First-principles data

Formula  System  Method  Remark  Result
aqueous Si–N bond cleavage in Si(NH2)2F-N(SiH3)2 (Si3N4 cluster model) by H2O with the assistance of NH3  associative pathway, 3 additional explicit waters, etchant concentration 1 mol/L  r2SCAN-D4/SMD//B3LYP-D4  this method missed its lab check  Gibbs energy of the fifth transition state relative to the separated reactants (Si-O forms, 25 °C) 31.5 kJ/mol; Gibbs energy of the fifth intermediate relative to the separated reactants (adduct, 25 °C) -40.7 kJ/mol; Gibbs energy of the sixth intermediate relative to the separated reactants (adduct, 25 °C) 19.6 kJ/mol; Gibbs energy of the seventh transition state relative to the separated reactants (H transfer, 25 °C) 24.4 kJ/mol; Gibbs energy of the seventh intermediate relative to the separated reactants (adduct, 25 °C) 22.1 kJ/mol; Gibbs energy of the eighth transition state relative to the separated reactants (Si-N breaks, 25 °C) 23.9 kJ/mol
OH⁻-induced splitting of SiF3-OSiH3 (SiO2 model cluster) at its Si–O bond under aqueous conditions  associative pathway, 4 additional explicit waters, etchant concentration 1 mol/L  PBE0-D3(BJ)/SMD//B3LYP-D4  this method missed its lab check  Gibbs energy of the fifth transition state relative to the separated reactants (Si-O breaks, 25 °C) -16.7 kJ/mol; Gibbs energy of the product complex relative to the separated reactants (25 °C) -61.7 kJ/mol